DFT results

formula, system, theory, remark, result
surface reaction CH3CH(CH3)OH(ad) → CH3CH(CH3)O(ad) + H(ad) on ethylbenzene-modified Mo(110) (1.7 molecules nm⁻²), "1.75 nm² cell, PhEt: ethylbenzene", rev-vdW-DF2, this method missed its lab check on clean surfaces' barriers; the search may have missed a lower arrangement of the layer; any barrier to entering the layer is left out, transition-state energy referenced to the vapor-phase reactant -0.57 eV
conversion of adsorbed CH3OH to adsorbed CH2OH plus adsorbed hydrogen on Ru(10-15) covered beforehand by 2.2 TMM per nm², "1.35 nm² cell, tmm: trimethylenemethane", r2SCAN+rVV10//rev-vdW-DF2, "the same calculation in rev-vdW-DF2 missed its lab check on clean surfaces' barriers; the layer has a lower arrangement that the search missed; the barrier may be far too high, as the path may not begin at the reactant's lowest pose; counts from the reactant's rearranged layer; the top may be too high, as its layer is in a higher form than the reactant's; the search may have missed a lower arrangement of the layer; any barrier to entering the layer is left out", transition-state energy referenced to the vapor-phase reactant -0.28 eV
the reaction Ir(C2H4)2(acac)* → Ir(CH3C(O)CC(CH3)O)(C2H4)2* + H* on Ir(211) precovered with 7.7 CO per nm², "1.82 nm² cell, acac: acetylacetonate", RPBE//rev-vdW-DF2, -, "transition-state energy referenced to the vapor-phase reactant 4.38 eV; ΔEa,app (covered − clean), with gas-phase reference states 4.27 eV"
dissociation of adsorbed H2O2 into 2 adsorbed OH on Rh(111) at a Cl precoverage of 6.0 nm⁻², slab area 1.01 × 10⁻¹⁴ cm² per cell, optB88-vdW//rev-vdW-DF2, the same calculation in rev-vdW-DF2 missed its lab check on clean surfaces' barriers; the saddle has no imaginary mode on a rigid slab; any barrier to entering the layer is left out; the saddle is mainly another motion than the bond's breaking, transition-state energy referenced to the vapor-phase reactant -0.66 eV